Calculated properties

Ni2Al6O11 (P1, triclinic) | r²SCAN+U | mass density 4.29 g cm⁻³ | ΔE vs. competing phases 17 meV atom⁻¹
Ti6CuGa (Pmm2, orthorhombic) | r²SCAN | mass density 5.42 g cm⁻³ | ΔE vs. competing phases 100 meV atom⁻¹ | cohesive energy (E_coh) 4.47 eV/atom | N(E_F) 0.81 per eV per atom
Sc2InN3 (P63/mcm, hexagonal) | r²SCAN | mass density 5.65 g cm⁻³ | ΔE vs. competing phases 332 meV atom⁻¹ | cohesive energy (E_coh) 5.29 eV/atom
Y10NiAl3 (P63/mmc, hexagonal) | r²SCAN | mass density 4.44 g cm⁻³ | ΔE vs. competing phases 4 meV atom⁻¹ | cohesive energy (E_coh) 4.34 eV/atom | N(E_F) 0.72 per eV per atom